First-principles data

| compound | symmetry | case | theory | median free path (heat carriers) [nm] | median speed (heat carriers) [km/s] | median lifetime (heat carriers) [ps] |
|---|---|---|---|---|---|---|
| hexagonal ZnMg2LaP3 | P63/mmc | calculated at 600 K | r²SCAN | 19 | 2.9 | 6.1 |